SevenNet-0 (machine-learned potential) run on Si2CGe (1 0 0) surface [Pmn21], 5.0 Å thick film finished: surface energy per unit area = 0.86 J m-2
PBEsol run on InGaSTe (1 0 0) surface [Pmn21], 6.1 Å thick film finished: surface energy per unit area = 0.53 J m-2
HSEsol run on Al4As3P [P-43m] finished: theoretical E_g = 1.95 eV
LAK run on TaNbCN [R3m], antimony at the niobium position, substitution level 1/7 finished: DOS near E_F (about ±0.4 eV) = 0.279 states/eV per atom